Task: estimate the rev-vdW-DF2 result for CCCC on Al-terminated θ-CuAl2(001).
Answer: d_min(C–Al), adsorbate C to surface Al 1.98 angstrom and maximum C-C bond length within the adsorbate 1.39 angstrom